First-principles data

180° wall between polar domains on the (10-10) plane of wurtzite Al0.750Gd0.250N, zigzag inversion domain boundary (IDB*), single random configuration of 216 sites
functional: r2SCAN on r2SCAN+rVV10 geometries
remark: not checked against measurements
wall energy: 111 mJ/m²
mean Eb for domain wall motion by one step, wall kept flat: 438 mJ/m²

180° DW on (100) in o-Hf0.5Zr0.5O2 (Pca21), with the tetragonal pattern kept and the polar layers shifted by half a cell, cations ordered in planes that alternate along c, at -2% biaxial strain across the polar axis
functional: LDA on r2SCAN+rVV10 geometries
remark: not checked against measurements
wall energy: 495.4 mJ/m²

180° domain wall on the (110) plane in tetragonal BaTiO3, with a and b clamped to SrTiO3
functional: HSE06 on r2SCAN+rVV10 geometries
remark: not checked against measurements
wall energy: 23.3 mJ/m²

180° DW on (010) in o-HfO2 (Pca21), with the tetragonal pattern kept and the polar layers in register
functional: r2SCAN+rVV10
remark: not checked against measurements
wall energy: 420.1 mJ/m²
DW motion barrier for a uniform one-step displacement of the whole wall, O confined to its cation tetrahedron: 80.1 mJ/m²
0 K critical field Ec for uniform domain wall translation without oxygen leaving its cation tetrahedron: 4.8 MV/cm
polarization step across the wall, oxygen staying in its cation tetrahedron: 108.0 μC/cm2
expansion across the domain wall: 9 pm

the 180° domain wall on (10-10) in wurtzite Al0.917In0.083N, the zigzag inversion boundary IDB*, one random arrangement of 216 sites
functional: r2SCAN+rVV10
remark: not checked against measurements
wall energy: 245 mJ/m²
mean Eb for domain wall motion by one step, wall kept flat: 584 mJ/m²

180° wall between polar domains on the (31-40) plane of wurtzite AlN, IDB* structure, kink-kink separation 3.5 cells, kink-mediated wall motion using the existing kinks, ε_biax = -2% (⊥ polar axis)
functional: r2SCAN
remark: not checked against measurements
wall energy: 298.2 mJ/m²
barrier to domain-wall propagation by one step, whole wall moving together: 181.0 mJ/m²
ΔP between the adjacent domains: 288.5 μC/cm2

180° DW on (010) in o-ZrO2 (Pca21), with the tetragonal pattern reversed and the polar layers shifted by half a cell, strained across the polar axis by 0% along a and +1.5% along b
functional: HSE06 on r2SCAN+rVV10 geometries
remark: not checked against measurements; the cell's two walls differ
wall energy: 309.9 mJ/m²
DW motion barrier for a uniform one-step displacement of the whole wall, O confined to its cation tetrahedron: 274.6 mJ/m²

the 180° domain wall on (11-20) in wurtzite MgS, the armchair inversion boundary
functional: PBEsol
remark: not checked against measurements
wall energy: 94.4 mJ/m²
barrier to domain-wall propagation by one step, whole wall moving together: 94.4 mJ/m²
ΔP between the adjacent domains: 108.2 μC/cm2

180° wall between polar domains on the (11-20) plane of wurtzite Al0.917La0.083N, armchair polarity-inversion boundary, single sample of random alloy occupancy over 240 sites
functional: PBEsol on r2SCAN+rVV10 geometries
remark: not checked against measurements
wall energy: 224 mJ/m²
mean Eb for domain wall motion by one step, wall kept flat: 252 mJ/m²

180° DW on (010) in o-Hf0.750Ce0.250O2 (Pca21), tetragonal mode changing sign across the wall, no offset between polar layers, locally Pbca, one random occupation of a 168-site cell
functional: PBEsol on r2SCAN+rVV10 geometries
remark: not checked against measurements
wall energy: -6 mJ/m²
mean barrier for the wall to move one step, held flat (with oxygen crossing the cation plane): 352 mJ/m²

the 180° domain wall on (10-10) in wurtzite Al0.954Sc0.046N, the zigzag inversion boundary IDB*, one random arrangement of 216 sites
functional: r2SCAN+rVV10
remark: not checked against measurements
wall energy: 234 mJ/m²
mean Eb for domain wall motion by one step, wall kept flat: 524 mJ/m²

180° domain wall lying on (11-20) in R3c Li0.909Na0.091NbO3, the Y wall, one random arrangement of 220 sites
functional: r2SCAN on r2SCAN+rVV10 geometries
remark: not checked against measurements
wall energy: 173 mJ/m²
mean Eb for domain wall motion by one step, wall kept flat: 29 mJ/m²

180° wall between polar domains on the (31-40) plane of wurtzite BN, IDB* structure, kink-kink separation 3.5 cells, kink-mediated wall motion using the existing kinks, ε_biax = +4% (⊥ polar axis)
functional: PBEsol
remark: not checked against measurements
wall energy: 748.4 mJ/m²
ΔP between the adjacent domains: 401.8 μC/cm2

180° wall between polar domains on the (21-30) plane of wurtzite Al0.630Sc0.370N, kinked IDB*, kink spacing 2½ cells, migrating by kink motion, single random configuration of 216 sites
functional: HSE06 on r2SCAN+rVV10 geometries
remark: not checked against measurements
wall energy: 189 mJ/m²

180° domain wall lying on (11-20) in R3c LiNbO3, ferroelectric Y wall, ε11 = ε22 = +3% (3 ∥ polar axis)
functional: LDA on r2SCAN+rVV10 geometries
remark: not checked against measurements
wall energy: 98.6 mJ/m²
barrier to domain-wall propagation by one step, whole wall moving together: 33.4 mJ/m²

180° wall between polar domains on the (21-30) plane of wurtzite Ga0.565Sc0.435N, kinked IDB*, kink spacing 2½ cells, migrating by kink motion, single random configuration of 216 sites
functional: HSE06 on r2SCAN+rVV10 geometries
remark: not checked against measurements
wall energy: 203 mJ/m²

180° wall between polar domains on the (10-10) plane of wurtzite Al0.500Zn0.250Ti0.250N, zigzag inversion domain boundary (IDB*), single random configuration of 216 sites
functional: r2SCAN on r2SCAN+rVV10 geometries
remark: not checked against measurements
wall energy: 179 mJ/m²
mean Eb for domain wall motion by one step, wall kept flat: 307 mJ/m²

the 180° domain wall on (100) in tetragonal PbTi0.833Zr0.167O3, one random arrangement of 180 sites
functional: r2SCAN on r2SCAN+rVV10 geometries
remark: not checked against measurements; the walls aren't all flat
wall energy: 180 mJ/m²
mean Eb for domain wall motion by one step, wall kept flat: 81 mJ/m²

the 180° domain wall on (11-20) in wurtzite Zn0.917Mg0.083O, the armchair inversion boundary, one random arrangement of 240 sites
functional: r2SCAN on r2SCAN+rVV10 geometries
remark: not checked against measurements
wall energy: 190 mJ/m²
mean Eb for domain wall motion by one step, wall kept flat: 129 mJ/m²

180° wall between polar domains on the (10-10) plane of wurtzite SiC, IDB* (zigzag) inversion domain wall, biaxial strain +4% normal to the polar axis
functional: PBEsol
remark: not checked against measurements
wall energy: 380.9 mJ/m²
barrier to domain-wall propagation by one step, whole wall moving together: 778.7 mJ/m²
ΔP between the adjacent domains: 351.0 μC/cm2

180° DW on (010) in o-Hf0.75Zr0.25O2 (Pca21), with the tetragonal pattern kept and the polar layers shifted by half a cell, cations ordered with one Zr in each 12-atom cell
functional: r2SCAN
remark: not checked against measurements
wall energy: 347.8 mJ/m²
DW motion barrier for a uniform one-step displacement of the whole wall, O confined to its cation tetrahedron: 62.0 mJ/m²
polarization step across the wall, oxygen staying in its cation tetrahedron: 104.1 μC/cm2

180° wall between polar domains on the (10-10) plane of wurtzite ZnS, IDB* (zigzag) inversion domain wall, biaxial strain -2% normal to the polar axis
functional: HSE06 on r2SCAN+rVV10 geometries
remark: not checked against measurements
wall energy: 159.9 mJ/m²
barrier to domain-wall propagation by one step, whole wall moving together: 272.9 mJ/m²

180° wall between polar domains on the (10-10) plane of wurtzite MgTe, IDB* (zigzag) inversion domain wall, biaxial strain -3% normal to the polar axis
functional: r2SCAN
remark: not checked against measurements
wall energy: 83.6 mJ/m²
barrier to domain-wall propagation by one step, whole wall moving together: 205.2 mJ/m²
ΔP between the adjacent domains: 95.0 μC/cm2

180° wall between polar domains on the (21-30) plane of wurtzite ZnO, IDB* structure, kink-kink separation 2.5 cells, kink-mediated wall motion using the existing kinks, ε_biax = +2% (⊥ polar axis)
functional: LDA on r2SCAN+rVV10 geometries
remark: not checked against measurements
wall energy: 183.9 mJ/m²
barrier to domain-wall propagation by one step, whole wall moving together: 71.3 mJ/m²

the 180° domain wall on (010) in polar orthorhombic (Pca21) Zr0.929Ti0.071O2, with the tetragonal pattern reversed and the polar layers in register, which is locally Pbca, one random arrangement of 168 sites
functional: PBEsol on r2SCAN+rVV10 geometries
remark: not checked against measurements
wall energy: -9 mJ/m²
mean barrier for the wall to move one step, held flat (with oxygen crossing the cation plane): 188 mJ/m²

the head-to-tail 90° domain wall on (011) in polar orthorhombic (Pca21) Zr0.75Hf0.25O2, a twin that exchanges b and c, by the operation (-a,c,b), cations ordered with one Hf in each 12-atom cell
functional: HSE06 on r2SCAN+rVV10 geometries
remark: not checked against measurements
wall energy: 517.4 mJ/m²
DW motion barrier for a uniform one-step displacement of the whole wall, O confined to its cation tetrahedron: 120.9 mJ/m²

the 180° domain wall on (10-10) in wurtzite ZnSe, the zigzag inversion boundary IDB*, at +3% biaxial strain across the polar axis
functional: PBEsol
remark: not checked against measurements
wall energy: 101.6 mJ/m²
barrier to domain-wall propagation by one step, whole wall moving together: 201.3 mJ/m²
ΔP between the adjacent domains: 110.0 μC/cm2

180° wall between polar domains on the (10-10) plane of wurtzite Al0.250Ga0.750N, zigzag inversion domain boundary (IDB*), single random configuration of 216 sites
functional: r2SCAN on r2SCAN+rVV10 geometries
remark: not checked against measurements
wall energy: 315 mJ/m²
mean Eb for domain wall motion by one step, wall kept flat: 565 mJ/m²

180° DW on (010) in o-Hf0.929Ti0.071O2 (Pca21), tetragonal mode changing sign across the wall, no offset between polar layers, locally Pbca, one random occupation of a 168-site cell
functional: r2SCAN+rVV10
remark: not checked against measurements
wall energy: -32 mJ/m²
mean barrier for the wall to move one step, held flat (with oxygen crossing the cation plane): 242 mJ/m²

180° wall between polar domains on the (31-40) plane of wurtzite GaN, IDB* structure, kink-kink separation 3.5 cells, kink-mediated wall motion using the existing kinks, ε_biax = -1% (⊥ polar axis)
functional: r2SCAN+rVV10
remark: not checked against measurements
wall energy: 404.5 mJ/m²
barrier to domain-wall propagation by one step, whole wall moving together: 166.8 mJ/m²
lattice depinning field of the domain wall moving as a whole, 0 K: 28 MV/cm
ΔP between the adjacent domains: 276.6 μC/cm2

180° domain wall lying on (11-20) in R3c LiNb0.364Ta0.636O3, the Y wall, one random arrangement of 220 sites
functional: HSE06 on r2SCAN+rVV10 geometries
remark: not checked against measurements
wall energy: 107 mJ/m²
mean Eb for domain wall motion by one step, wall kept flat: 24 mJ/m²

180° wall between polar domains on the (10-10) plane of wurtzite Al0.083Ga0.917N, zigzag inversion domain boundary (IDB*), single random configuration of 216 sites
functional: HSE06 on r2SCAN+rVV10 geometries
remark: not checked against measurements
wall energy: 322 mJ/m²
mean Eb for domain wall motion by one step, wall kept flat: 575 mJ/m²